Compound & Symmetry & Case & Functional & Result \\
\hline
Be3 Cd1 Se7 Zn3 & R3m, #160 & on the lattice of Be3CdZn3S7 & r²SCAN & ⟨dNN⟩ 2.221 angstrom; average distance from the Se site to the atoms in its nearest-neighbour shell 2.257 angstrom \\
Au1 Be1 O4 V1 & I-4, #82 & on the lattice of BeAgVO4 & r²SCAN & ⟨dNN⟩ 1.743 angstrom; average Au-site bond length (4 nearest neighbors) 2.350 angstrom \\
Ca1 Ge2 Y1 & Amm2, #38 & on the lattice of CaYSi2 & r²SCAN & ⟨dNN⟩ 2.773 angstrom; average Ge-site bond length (2 nearest neighbors) 2.575 angstrom \\
Ge1 Ni1 & P2_13, #198 & on the lattice of RhGe & GGA-PBEsol & ⟨dNN⟩ 2.449 angstrom; average Ni-site bond length (13 nearest neighbors) 2.771 angstrom \\